Simulation summary

formula; case; method; remark; result
aqueous-phase hydrolysis of the Si-Ge linkage by water in the SiH₂(GeH₃)-GeH₃ cluster representing SiGe; model with 2 extra explicit waters, reacting directly in pure water without forming an adduct; LC-ωPBE-D3(BJ)/SMD//B3LYP-D4; "this method missed its lab check; no saddle was found, so a constrained structure stands in for it"; Gibbs free energy of the first transition state (Si–O formation, Si–Ge cleavage and H transfer) relative to the separated reactants at 25 °C 147.0 kJ/mol
Co(0001)-supported Nb3 cluster; lowest-energy structure found, unreacted with the surface; r2SCAN+rVV10; this method missed its lab check; "energy per atom to break the cluster up completely into isolated adatoms on the surface 0.15 eV; energy cost of splitting off one atom as an isolated adatom 0.69 eV; formation energy per metal atom (reference: bulk metal) 1.10 eV; cluster binding energy per atom with respect to atoms in vacuum (> 0 if bound) 5.66 eV"